DFT results

| Formula | Symmetry | Functional | Result |
|---|---|---|---|
| Ga3Al7 | C2/m | r2SCAN | ρλ product along the least favorable axis 6.51 ×10⁻¹⁶ Ω m² |
| BaCoAl4Si2 | P4/mmm | r2SCAN | ρλ product along the least favorable axis 28.1 ×10⁻¹⁶ Ω m² |
| K2CuCrS4 | Fddd | r2SCAN+rVV10 | ρλ product along the least favorable axis 626 ×10⁻¹⁶ Ω m²; charge-current spin polarization Pj 100 % |
| monoclinic Sr4PdBi2Sb2 | C2/m | r2SCAN+rVV10 | ρλ product along the least favorable axis 534 ×10⁻¹⁶ Ω m² |